Calculated properties

With transition-state theory on HSE06-D3(BJ)//r²SCAN+rVV10, we obtain for the reaction CH3(g) + H* → CH4(g) (abstraction by a radical) at a surface Si atom on H-covered 3C-SiC(001)-2×1 (surface supercell of 1.52 nm²) (remark: r2SCAN+rVV10 missed its lab check on barriers) a base-10 logarithm of the per-site rate (s⁻¹, per free site) of barrier crossing from the gas at 1 Torr and 1100 °C of 4.0, a base-10 logarithm of the per-site rate (s⁻¹, per free site) of barrier crossing from the gas at 1 Torr and 1350 °C of 4.1 and a base-10 logarithm of the per-site rate (s⁻¹, per free site) of barrier crossing from the gas at 1 Torr and 1600 °C of 4.2. Calculations on a C atom (bonded to 2 O and C) of intact adsorbed CF3COOH on Mo(110) with half a monolayer of O adsorbed at three-fold hollows in a (2×1) pattern (coverage 0.89 × 10¹⁴ cm⁻²) with r²SCAN on r²SCAN+rVV10 geometries (remark: at best metastable, as a reacted form is lower) yield a Q_Bader of C (ground state) of 1.69 e, a net Bader charge of the core-ionized carbon atom, core-hole charge included of 0.44 e and a core-hole-induced increase in the adsorbate's Bader electron count (overestimates CT) of 1.07. With harmonic transition-state theory on rev-vdW-DF2, we obtain for the decomposition of adsorbed Al(C2H5)3 to adsorbed Al(C2H5)2 and C2H5 over Al/Sc-terminated Al3Sc(111) with 10.3 preadsorbed scandium atoms per square nanometer (A = 1.16 nm²) (remark: this method missed its lab check on clean surfaces' barriers; the saddle has no imaginary mode on a rigid slab; the surface itself rearranges; the program warned about an electronic state; may be too fast, as any rise to the separated fragments isn't counted) a log10 of the reactive uptake coefficient per gas-surface collision at T = 300 °C of 0.0. Calculations on dissociative electron capture by In(NH2)3 in the gas phase giving In(NH2)2 + NH2⁻ with ωB97M-V//ωB97X-D3(BJ) (remark: not checked against measurements) yield a minimum energy thermochemically required for the reaction at 0 K of 2.40 eV. With PBE0-D3(BJ) on r²SCAN+rVV10 geometries, we obtain for the reaction Si-O + HCl → Si-Cl + H-O of one molecule with one Si-O bond in porous OSG (SiCOH) with CH3/Si = 2/3 (Si27C18O45H54 cell) (r(Si–O) = 1.63 Å, θ(Si–O–Si) = 151°, one bond selected for low E_product, attacked Si CN = 3 (O) + 1 (C), leaving O CN = 2 (Si)) (remark: not checked against measurements; the glass is a bond-switching model) an initial-state energy (molecule next to the bond) referenced to the free gas and the bare glass of -0.36 eV. Calculations on Zn(i) in cubic boron nitride (defects of charge +2, ignoring scattering from mobile carriers) with PBEsol (partly with r²SCAN force constants) + T-matrix and Boltzmann transport (remark: the same calculation in r2SCAN missed its lab check on dopants that give free carriers; the defect's scattering is probably a little low; rough, as it's largely extrapolated to long waves; from a small supercell, whose images affect the defect strongly) yield a κL at 300 K with 1 × 10²¹ defects/cm³ of 76.7 W/m·K. With PBEsol + a Boltzmann size-effect model, we obtain for SrPt3Al2 [P6/mmm, #191] ((0001) single crystal, transport along [11-20], fully diffuse surface scattering (p = 0)) (remark: not checked against measurements; its bulk resistivity comes from a calculation that missed its lab check; the lattice has imaginary phonons at 295 K in one or more functionals) an electrical resistivity at T = 295 K for a square cross-section interconnect line with 5 nm width of 73.0 uOhm cm, an electrical resistivity at T = 295 K for a square cross-section interconnect line with 10 nm width of 52.1 uOhm cm and an electrical resistivity at T = 295 K for a square cross-section interconnect line with 20 nm width of 40.1 uOhm cm. With HISS, we obtain for an O vacancy with added 2 H near the interface of amorphous Al2O3 on β-Ga2O3(-201) (1.1 Å into the β-Ga2O3 from interface 1) (remark: one site in one model; the passivant doesn't stay bonded at the defect; includes a wider rearrangement of the stack; not checked against measurements) a binding energy (positive if bound) relative to 2 free H atoms (Fermi level at the VBM of β-Ga2O3) of 12.44 eV and a binding energy (positive if bound) relative to 2 free H atoms (Fermi level at mid-gap of β-Ga2O3) of 7.09 eV. Calculations on interstitial H at the (101) twin boundary in C54 TiSi2 (1.24 solute atoms per nm², with a the shortest axis and c the longest) with RPBE (remark: not checked against measurements; the solute's site lies off the boundary plane) yield a segregation energy from the same sort of site in bulk TiSi2 (negative if bound) at the most stable site of 0.08 eV. With r²SCAN+rVV10, we obtain for vacancy-compensated Yb-doped Pca2₁ ZrO2, Yb on 12.5% of cation sites and vacancies on 3.12% of O sites (stress-free, one Zr28Yb4O62 SQS, monodomain, 1 = long axis, 3 = polarization direction with fluorite as the nonpolar reference) (remark: not checked against measurements) a second-order elastic constant C11 of 326 GPa, a second-order elastic constant C22 of 387 GPa, a second-order elastic constant C33 of 376 GPa, a second-order elastic constant C23 of 133 GPa, a second-order elastic constant C13 of 101 GPa and a second-order elastic constant C12 of 139 GPa. With r²SCAN-D4//ωB97X-D3(BJ), we obtain for the gas-phase dissociation FeCpH(CO) → FeCpH + CO (remark: not checked against measurements) a dissociation energy at 0 K of 1.59 eV. Calculations on the gas-phase fragmentation of the rearranged TaCl3Br2⁺ cation to Cl⁺ and neutral TaCl2Br2 with ωB97M-V//ωB97X-D3(BJ) (remark: not checked against measurements) yield an E_diss at 0 K of 6.96 eV. Calculations on an antiparallel bilayer of WSi2N4 with its upper layer shifted 5/12 of the cell's long diagonal from AbBcBbA AcCbCcA stacking (sites lettered from the bottom, anions in capitals, AbBcBbA BaAcAaB is at 1/3) with r²SCAN+rVV10 (remark: not checked against measurements) yield an energy relative to AbBcBbA BaAcAaB stacking of 14.29 meV per unit cell and a vdW gap d_vdW (atomic plane to atomic plane) of 2.972 angstrom. With LAK on r²SCAN geometries, we obtain for a Zn atom (bonded to 4 O; 2.49 Å from the defect) at interstitial H (charge +1; as a hydroxyl; nearest metals Ga at 2.5 Å, Zn at 2.5 Å, Ga at 2.7 Å, Ga at 3.4 Å and In at 3.4 Å) in amorphous InGaZnO4 (cooled at 270 K/ps) (remark: such values missed their lab check; a learned potential made the glass) a ⁶⁷Zn quadrupolar coupling constant C_Q of -21.5 MHz. With r²SCAN, we obtain for HfO2 [P21/c] (baddeleyite structure, axes a < b < c, β = 100°, in shear on (011) along [100], other stresses relaxed) a true shear stress at a shear strain of 11.8% of 11.3 GPa. With r²SCAN+rVV10, we obtain for an F atom (bonded to Si, and to Al of the surface; F-Si 1.81 Å, F-surface Al 1.76 Å; one of 2 alike) of intact adsorbed SiF4 on amorphous Al2O3 bearing 7.2 fluorine atoms per square nanometer (coverage 0.90 × 10¹⁴ cm⁻²) (remark: one small patch, and a learned potential made the glass; the surface is metastable, as it has a lower form; at best metastable, as a reacted form is lower; a bond of the surface opens) a height above the topmost non-hydrogen atom of the adsorbate-free surface of -0.4 angstrom.